crystal; space group; case; method; result; lab value
ordered Sc0.75Al0.25N; Pm-3m; -2.25% axial strain in the [001] direction; HSE; "crystal density 4.267 g/cm³; mean NN distance 2.156 Å; minimum distance from Al to its nearest neighbors 2.156 Å; first-shell Al bond distance (max.) 2.217 Å; avg. transverse strain ε_T 0.552 %"; -
MgHg3SeTe2S; Pm; -; r²SCAN; "crystal density 6.662 g/cm³; mean NN distance 2.637 Å; unit-cell edge length a 7.669 Å; unit cell dimension b 4.449 Å; length of lattice vector c 7.679 Å; lattice parameter β (conventional cell) 109.3 degrees"; -
Ti2PtRhCu2Al2; P-4m2; -; r²SCAN; "crystal density 8.493 g/cm³; mean NN distance 2.625 Å; unit-cell edge length a 4.294 Å; length of lattice vector c 6.093 Å; average Rh-site bond length (8 nearest neighbors) 2.620 Å"; -
Sr2Zn4InGaGe2; Amm2; -; r²SCAN; "crystal density 6.059 g/cm³; mean NN distance 2.725 Å; unit-cell edge length a 6.160 Å; unit cell dimension b 6.148 Å; length of lattice vector c 11.09 Å; average In-site bond length (5 nearest neighbors) 2.703 Å"; -
Nb8Cu3Ag; I4mm; -; GGA-PBEsol; "crystal density 8.948 g/cm³; mean NN distance 2.723 Å; unit-cell edge length a 4.616 Å; length of lattice vector c 18.15 Å; average distance from Cu to its 9 nearest neighbors 2.696 Å; average distance from Ag to its 9 nearest neighbors 2.706 Å"; -
In2GaAsBi2; Imm2; -; r²SCAN; "crystal density 6.707 g/cm³; mean NN distance 2.660 Å; unit-cell edge length a 4.496 Å; unit cell dimension b 13.62 Å; length of lattice vector c 6.405 Å; average Bi-site bond length (4 nearest neighbors) 2.857 Å"; -
TaVCN; Imm2; -; r²SCAN; "crystal density 10.70 g/cm³; mean NN distance 2.159 Å; unit-cell edge length a 2.792 Å; unit cell dimension b 2.859 Å; length of lattice vector c 10.04 Å; average V-site bond length (6 nearest neighbors) 2.150 Å"; -
Hf3NbC2N2; P-6m2; -; r²SCAN; "crystal density 11.96 g/cm³; mean NN distance 2.238 Å; unit-cell edge length a 3.152 Å; length of lattice vector c 10.98 Å; average Nb-site bond length (6 nearest neighbors) 2.234 Å"; -
RbC; P-62m; -; r²SCAN; "crystal density 2.951 g/cm³; mean NN distance 2.234 Å; unit-cell edge length a 8.125 Å; length of lattice vector c 5.757 Å; average Rb-site bond length (6 nearest neighbors) 3.219 Å"; -
LaBiGa2O6; R3; -; HSE; "crystal density 8.172 g/cm³; mean NN distance 2.038 Å; unit-cell edge length a 5.522 Å; length of lattice vector c 13.47 Å; average Ga-site bond length (6 nearest neighbors) 1.988 Å"; -
LaAg2GeSi; I4mm; -; r²SCAN; "crystal density 7.438 g/cm³; mean NN distance 2.649 Å; unit-cell edge length a 4.336 Å; length of lattice vector c 10.81 Å; average Ag-site bond length (4 nearest neighbors) 2.641 Å"; -
lanthanum scandate; Imma; -; HSE; "crystal density 5.814 g/cm³; mean NN distance 2.141 Å; unit-cell edge length a 5.702 Å; unit cell dimension b 8.126 Å; length of lattice vector c 5.717 Å; average La-site bond length (5 nearest neighbors) 2.451 Å"; LaScO3 (perovskite, Pnma): density = 5.786 g/cm³ (from unit-cell volume)